Computed values

| Crystal | Space group | Functional | Remark | net magnetization [Bohr magnetons per atom] |
|---|---|---|---|---|
| hexagonal KTlTe2 (potassium thallium telluride) | P63/mmc, no. 194 | r2SCAN+rVV10 | - | 0.00 |
| tetragonal Pt2TeBr2 | I-4m2, no. 119 | r2SCAN+D4 | - | 0.00 |
| Ti2NbIn | P4/mmm | r2SCAN+rVV10 | the magnetic order is undecided | 0.00 |
| rhombohedral lithium selenate | R-3, no. 148 | r²SCAN | - | 0.00 |
| orthorhombic Sr3Au2O6 (strontium gold oxide) | Pmmm, no. 47 | r²SCAN | - | 0.00 |
| Ba2LuSbO6 | Fm-3m | r²SCAN | - | 0.00 |
| monoclinic Cu2P2SeS | Cc, no. 9 | r²SCAN | - | 0.00 |
| orthorhombic TiGeSi | Cmcm, no. 63 | r²SCAN | - | 0.00 |
| SrCu2As4 | I4/mmm | r²SCAN | - | 0.00 |
| monoclinic Al2YAsSe6 | Pm, no. 6 | r2SCAN+rVV10 | - | 0.00 |
| cubic Y-Pd-Ga compound Y4PdGa12 | Im-3m, no. 229 | r²SCAN | - | 0.00 |
| hexagonal YBeSi (yttrium beryllium silicide) | P63/mmc, no. 194 | PBE | - | 0.00 |